First-principles data

GGA-PBEsol predicts that orthorhombic Na2Cu2SSe (space group Amm2, No. 38) (remark: doubtful) has an average electronic part of the relative permittivity of 6.627 and a long-wavelength index of refraction (isotropic average) of 2.574.